{"formula": "gas-phase dissociation Pt(CO)2(NMe3)⁺ → Pt(CO)(NMe3) + CO⁺", "xc": "ωB97M-V//ωB97X-D3(BJ)", "remark": "not checked against measurements", "ΔE of dissociation at 0 K [eV]": 7.80}
{"formula": "gas-phase dissociation WCl5(NMe3)⁻ → WCl4(NMe3)⁻ + Cl", "xc": "ωB97M-V//ωB97X-D3(BJ)", "remark": "not checked against measurements; far from the other functionals", "ΔE of dissociation at 0 K [eV]": 3.77}
{"formula": "gas-phase dissociation Hf(OMe)3(OSiMe3)⁻ → Hf(OMe)2(OSiMe3) + OCH3⁻", "xc": "ωB97M-V//ωB97X-D3(BJ)", "remark": "not checked against measurements; the ion is at best metastable", "ΔE of dissociation at 0 K [eV]": 3.04}
{"formula": "the gas-phase dissociation Pt(MeCp)HMe2⁻ (rearranged) → Pt(MeCp)Me2⁻ + H", "xc": "ωB97M-V//ωB97X-D3(BJ)", "remark": "not checked against measurements", "ΔE of dissociation at 0 K [eV]": 1.38}